Task: estimate the HSE06 result for SrPb$_{5}$Si$_{2}$Cl$_{4}$ in No. 12 (remark: doubtful: the cell and its end members may not have kept one structure).
Answer: energy of mixing from Sr3SiCl2 and Pb3SiCl2 in the Immm structure -84.73 meV/atom